[DFT-r2SCAN] Rb4Pd2SeS3 (space group Cm): ω_max(Γ) of the simulation cell = 308.6 cm^-1, mixing enthalpy with respect to Immm Rb2PdS2 and Immm Rb2PdSe2 = 4.107 meV atom⁻¹